Calculated properties

Task: estimate the r2SCAN+rVV10 result for monoclinic NiH4I2O10·6H2O [P2_1/c, no. 14].
Answer: saturation magnetization 0.077 T

Q: What does r2SCAN give for hexagonal ScMnB4 [P6/mmm, no. 191]?
A: The saturation magnetization is 0.56 T and the P(E_F) is 24 %.

Task: estimate the r2SCAN result for Ba8AgZn2 [C2/m].
Answer: saturation magnetization 0.021 T and P(E_F) -11 %

Task: estimate the r2SCAN result for PuZn2P2 [P-3m1].
Answer: saturation magnetization 0.74 T and P(E_F) 59 %

Q: What does r2SCAN+rVV10 give for In2GaNpCl6 [R3]?
A: The saturation magnetization is 0.16 T.

Task: estimate the r2SCAN result for tetragonal Fe4CoAl [P4/mmm, no. 123].
Answer: saturation magnetization 1.97 T and P(E_F) -47 %

Q: What does r2SCAN give for orthorhombic Mg3Ti3In2 [Amm2, no. 38]?
A: The saturation magnetization is 0.32 T and the P(E_F) is -18 %.

Q: What does r2SCAN give for orthorhombic Fe6CoRh5 [Immm, no. 71]?
A: The saturation magnetization is 1.99 T and the P(E_F) is -77 %.